DFT results

Q: What does optB88-vdW give for Sr3VPO8 (R3m) (remark: doubtful: it includes the strain energy of another functional's geometry)?
A: The alloy formation enthalpy from the R-3m parent compounds Sr3V2O8 and Sr3P2O8 is 10.46 meV per atom.

Task: estimate the r2SCAN result for HfZrMoIr (F-43m).
Answer: mean atomic volume 17.7 Å³ per atom

Q: What does HSEsol give for a Ti2Ge(1 0 0) slab (#129) (11.0 Å thin film)?
A: The DOS within ~0.2 eV of E_F is 0.895 states/eV per atom.

Task: estimate the r2SCAN result for the (11-20) surface of Rb2LiRhH6 (P-3m1) (5.9 Å film).
Answer: electron affinity χ 0.96 eV

Task: estimate the HISS result for the (110) surface of EuHg (Pm-3m) (5.4 Å film).
Answer: workfunction 2.88 eV

Q: What does EAM (force field) give for Ni2Cu2Au5 (#44)?
A: The B_0 is 142 GPa.

Q: What does r2SCAN give for a GaZnAg(11-20) slab (#156) (4.4 Å thin film)?
A: The DOS within ~0.2 eV of E_F is 0.305 states/eV per atom.

Q: What does PBEsol give for Pd3Au4Cu (C2/m)?
A: The B_0 is 186 GPa.